First-principles data

lithium fluoride (#225), tensile loading in the [111] direction, uniaxial stress state by r2SCAN meta-GGA (remark: past the first instability in r2SCAN) -> true tensile stress (at 32.5% tensile strain) 34.4 GPa, true tensile stress (at 35% tensile strain) 35.6 GPa, true tensile stress (at 37.5% tensile strain) 36.5 GPa, true tensile stress (at 40% tensile strain) 37.2 GPa, true tensile stress (at 42.5% tensile strain) 37.8 GPa, true tensile stress (at 45% tensile strain) 38.1 GPa